Compound & Symmetry & Case & Theory & Result \\
\hline
ZrHfSnS6 & P3m1 & - & r2SCAN+rVV10 & crystal density 4.721 g cm⁻³; mean nearest-neighbour (NN) spacing 2.558 Å; length of lattice vector a 3.654 Å; c-axis lattice parameter 17.67 Å; mean distance between the sulfur site and the 3 closest atoms 2.558 Å \\
HgZnSeTe & C2, monoclinic & P1 ordering, 50% unlike pairs & DFT-PBEsol & enthalpy of formation -0.34 eV atom⁻¹ \\
Na3BrI2 & P1, triclinic & P1 ordering, 50% unlike pairs & DFT-PBEsol & electron effective mass 0.37 m0 \\
Na2InGaS4 & Amm2, orthorhombic & - & DFT-HSE06 & calculated lowest direct band-gap energy E_dir 2.677 eV \\